DFT results

| Compound | Symmetry | Method | Remark | Formation energy per atom [eV/atom] |
|---|---|---|---|---|
| Zr2V2CN | P2/m, monoclinic | DFT-PBEsol | - | -0.87 |
| Sr2TaNbO7 | Cm, monoclinic | DFT-r2SCAN | - | -3.18 |
| Sc3Se2O2 | C2/m, monoclinic | N12 | - | -2.24 |
| Cd6ZnS7 | R3m, rhombohedral | DFT-PBEsol | - | -0.66 |
| W2MnCr3 | Amm2 | r2SCAN+rVV10 | - | 0.27 |
| Ba4Ge3O10 | I4/mmm, tetragonal | SOGGA | - | -2.34 |
| Hf2TiN3 | I4/mmm, tetragonal | SevenNet-l3i5 (machine-learned potential) | - | -1.78 |
| NaLi2TaO4 | C2/m, monoclinic | SevenNet-l3i5 (machine-learned potential) | - | -2.35 |
| Y4SbS3 | Cmmm, orthorhombic | DFT-HSE06 | - | -1.96 |
| AgCu8 | I4/mmm, tetragonal | DFT-r2SCAN | - | 0.04 |
| W3Ta | Pm-3n, cubic | DFT-HSE06 | doubtful: it includes the strain energy of another functional's geometry | 0.14 |
| Ag4CuIn | P3m1, trigonal | PBEsol+D3(BJ) | doubtful: it includes the strain energy of another functional's geometry | 0.09 |
| Ba3TiS4O | R3m, rhombohedral | MACE-MPA-0 (machine-learned potential) | - | -2.06 |
| TaNb2 | Cmmm | PET-OMat-S (machine-learned potential) | - | 0.00 |
| AgTaW2Mo4 | P4/mmm, tetragonal | rSCAN | doubtful: it includes the strain energy of another functional's geometry | 0.23 |
| ZnIn2SnAs4 | I-42m, tetragonal | DFT-HSE06 | - | -0.31 |